Computed values

[PBE+D3(BJ)] Zn2AsI (R3m): lowest optical phonon at the zone centre (negative if imaginary) = 37.67 cm⁻¹
[GGA-PBE] ordered Ca0.5Sr0.5SnO3 (P4/mmm) (remark: doubtful): hole mass (harmonic mean over directions) = 1.044 m_e
[HSE06@PBE] ordered Ge0.2Si0.8C (P3m1): theoretical smallest direct gap = 3.890 eV
[PET-OMAD-S (machine-learned potential)] Y3Sc2InAs6 (P3m1): lowest optical phonon at the zone centre (negative if imaginary) = 46.26 cm⁻¹
[GGA-PBE] Ti3CoPd2Ge3 (Amm2), +2% uniaxial strain along [001]: volume = 15.3 Å³/atom
[GGA-PBE] Co4Ge7Si (C2), +1.5% uniaxial strain along [100]: longest distance from Si to its first shell of neighbours = 2.427 Å, mean transverse strain = -0.365 %
[PBEsol+D3(BJ)] ordered Mg0.5Cd0.5S0.75Se0.25 (Cmmm), -2% biaxial strain in the (010) plane (remark: without LO-TO splitting): highest zone-center phonon frequency = 339 cm-1
[GGA-PBEsol] ScInAlN3 (Imm2), -1.5% uniaxial strain along [001]: energy relative to the unstrained cell = 2.974 meV/atom, uniaxial stress, positive in tension = -5.657 GPa